{"compound": "monoclinic AgSnZnMnSe₄", "space_group": "No. 5", "method": "SevenNet-0 (machine-learned potential)", "volume per atom [Å³/atom]": 27.3}
{"compound": "cubic Y₆PbGeC₂", "space_group": "No. 225", "method": "PET-MAD-S 1.6 (machine-learned potential)", "volume per atom [Å³/atom]": 23.0}
{"compound": "AuAgSb", "space_group": "F-43m", "method": "r²SCAN+SOC", "volume per atom [Å³/atom]": 22.6}
{"compound": "rhombohedral Zn₂AlGa₃Se₈", "space_group": "No. 166", "method": "MACE-MPA-0+D3(BJ) (machine-learned potential)", "volume per atom [Å³/atom]": 21.4}
{"compound": "orthorhombic Nb₄Mo₂Si₃Ge", "space_group": "No. 38", "method": "HSE06 hybrid DFT", "volume per atom [Å³/atom]": 15.4}
{"compound": "tetragonal GdScSb", "space_group": "No. 129", "method": "GGA-PBEsol", "volume per atom [Å³/atom]": 25.3}
{"compound": "trigonal PdPtGe", "space_group": "No. 156", "method": "r2SCAN meta-GGA", "volume per atom [Å³/atom]": 16.2}
{"compound": "tetragonal SrScPt₂Zn", "space_group": "No. 119", "method": "PET-MAD-S 1.6 (machine-learned potential)", "volume per atom [Å³/atom]": 21.2}
{"compound": "MnCoZn2", "space_group": "I4/mmm", "method": "GGA-PBEsol", "volume per atom [Å³/atom]": 12.2}
{"compound": "rhombohedral Mg₄CdTe₅", "space_group": "No. 160", "method": "r2SCAN meta-GGA", "volume per atom [Å³/atom]": 34.0}
{"compound": "monoclinic In₃GaTeSe₂S", "space_group": "No. 6", "method": "PET-OMAD-S+D3(BJ) (machine-learned potential)", "volume per atom [Å³/atom]": 26.9}
{"compound": "Pb3Se2S", "space_group": "Cmcm", "method": "HSE06 hybrid DFT", "volume per atom [Å³/atom]": 28.8}
{"compound": "orthorhombic Pd₃Pt₃NiSn", "space_group": "No. 38", "method": "SevenNet-0 (machine-learned potential)", "volume per atom [Å³/atom]": 15.6}
{"compound": "cubic K₂LaO₆At", "space_group": "No. 225", "method": "HSE06 hybrid DFT", "volume per atom [Å³/atom]": 16.2}
{"compound": "tetragonal Ti₂Rh₂AsP", "space_group": "No. 115", "method": "PET-OMAD-S (machine-learned potential)", "volume per atom [Å³/atom]": 15.9}
{"compound": "CdZn3S2Se2", "space_group": "Cm", "method": "r²SCAN+D4", "volume per atom [Å³/atom]": 22.3}
{"compound": "tetragonal Pd₂₀AgAu₃", "space_group": "No. 139", "method": "GGA-PBEsol", "volume per atom [Å³/atom]": 14.9}
{"compound": "monoclinic Ru₂PdNiGe₄", "space_group": "No. 6", "method": "PET-OMat-S (machine-learned potential)", "volume per atom [Å³/atom]": 15.1}
{"compound": "CuPb2", "space_group": "Fm-3m", "method": "HISS", "volume per atom [Å³/atom]": 25.1}
{"compound": "monoclinic ScVP₂O₈", "space_group": "No. 12", "method": "PET-OMat-S (machine-learned potential)", "volume per atom [Å³/atom]": 11.7}
{"compound": "orthorhombic HfPdAu₂", "space_group": "No. 59", "method": "GGA-PBEsol", "volume per atom [Å³/atom]": 16.8}
{"compound": "orthorhombic Mg₅CdGa₂", "space_group": "No. 38", "method": "GGA-PBEsol", "volume per atom [Å³/atom]": 20.2}
{"compound": "rhombohedral IrCo₂AgAl₄", "space_group": "No. 166", "method": "r2SCAN meta-GGA", "volume per atom [Å³/atom]": 13.0}
{"compound": "orthorhombic SrO₃", "space_group": "No. 41", "method": "GGA-PBEsol", "volume per atom [Å³/atom]": 14.0}
{"compound": "Nb3W2Mo", "space_group": "P4mm", "method": "PET-OMAD-S (machine-learned potential)", "volume per atom [Å³/atom]": 16.5}
{"compound": "cubic Co₂AlGa₃", "space_group": "No. 224", "method": "PET-OMat-S (machine-learned potential)", "volume per atom [Å³/atom]": 15.2}
{"compound": "tetragonal YCu₂O₄", "space_group": "No. 88", "method": "GGA-PBEsol", "volume per atom [Å³/atom]": 10.7}
{"compound": "rhombohedral Pd₄Se₅S₃", "space_group": "No. 146", "method": "r2SCAN meta-GGA", "volume per atom [Å³/atom]": 19.2}
{"compound": "rhombohedral Mg₂LaAu₄Zn", "space_group": "No. 166", "method": "PET-OMAD-S (machine-learned potential)", "volume per atom [Å³/atom]": 19.7}
{"compound": "KNaMnH6", "space_group": "F-43m", "method": "DFT-LDA", "volume per atom [Å³/atom]": 11.8}
{"compound": "monoclinic Hg₅SeTe₄", "space_group": "No. 8", "method": "GGA-PBEsol", "remark": "doubtful: it relaxed to a cell whose proportions differ from the given one's by over 8%", "volume per atom [Å³/atom]": 33.3}
{"compound": "In3Al2PSb4", "space_group": "R3m", "method": "PET-MAD-S 1.6 (machine-learned potential)", "volume per atom [Å³/atom]": 30.7}